Computed values

formula	case	functional	remark	core-level Ru 3d5/2 binding-energy shift (relative to the substrate's own line) [eV]
clean (110)-oriented RuAl surface	surface Ru atom (bonded to 6 Al and 4 Ru, and to N of the adsorbate; 0.3 Å above the adsorbate-free surface's top heavy atom; one of 2 alike) beside intact adsorbed Ta(NMe2)5, adsorption density 1.00 nm⁻²	PBEsol ΔSCF on r²SCAN+rVV10 geometries	its lab check passed, but had no case like this; at best metastable, as a reacted form is lower	0.34